r2SCAN run on GaSb (F-43m) with Te on 3.12% of the Sb sites (5.5×10²⁰ cm⁻³), periodic array of neutral dopants, at the undoped r2SCAN+rVV10 lattice (remark: not checked against measurements; rough, as the carriers share unlike valleys) finished: calculated band gap change due to dopant-induced lattice strain alone = -0.049 eV